{"compound": "CsTaTeO6(100)", "space_group": "Imma", "method": "r2SCAN meta-GGA", "remark": "may be polar", "surface energy [J/m2]": 1.25}
{"compound": "PtAg3(110)", "space_group": "Pm-3m", "method": "r2SCAN meta-GGA", "surface energy [J/m2]": 1.26}
{"compound": "Si2ON2", "space_group": "Imm2", "system": "(010) surface", "method": "r2SCAN meta-GGA", "surface energy [J/m2]": 2.33}
{"compound": "MnIr2(010)", "space_group": "Cmcm", "method": "r2SCAN meta-GGA", "surface energy [J/m2]": 2.31}
{"compound": "TiSi2O6(021)", "space_group": "C2/m", "method": "r2SCAN meta-GGA", "surface energy [J/m2]": 0.98}
{"compound": "ZnSi3C2N2(010)", "space_group": "Pmn21", "method": "r2SCAN meta-GGA", "surface energy [J/m2]": 1.61}
{"compound": "NaNi2CoO6", "space_group": "C2/m", "system": "(001) surface, no spin", "method": "r2SCAN+U+rVV10", "remark": "may be polar", "surface energy [J/m2]": 1.15}
{"compound": "Sb2SeBr4(011)", "space_group": "P1", "method": "r2SCAN+rVV10", "surface energy [J/m2]": 0.23}
{"compound": "Pt4SnSi3", "space_group": "P21", "system": "(100) surface", "method": "r2SCAN meta-GGA", "surface energy [J/m2]": 0.69}
{"compound": "LiNO3", "space_group": "P4332", "system": "(211) surface", "method": "r2SCAN+rVV10", "surface energy [J/m2]": 0.25}
{"compound": "ordered Rb0.5K0.5NbO3(001)", "space_group": "P4mm", "method": "r2SCAN meta-GGA", "remark": "may be polar", "surface energy [J/m2]": 0.74}
{"compound": "Nb3Te2(001)", "space_group": "I4/mmm", "method": "r2SCAN+rVV10", "surface energy [J/m2]": 0.24}
{"compound": "Si27As4(211)", "space_group": "I-43m", "method": "r2SCAN meta-GGA", "remark": "may be polar", "surface energy [J/m2]": 1.48}
{"compound": "V5Si16", "space_group": "C2", "system": "(001) surface", "method": "r2SCAN meta-GGA", "surface energy [J/m2]": 0.36}
{"compound": "Hf3Mo2Si4(101)", "space_group": "P212121", "method": "r2SCAN meta-GGA", "surface energy [J/m2]": 2.11}
{"compound": "Ca5Sc2O8(221)", "space_group": "C2/m", "method": "r2SCAN meta-GGA", "surface energy [J/m2]": 0.78}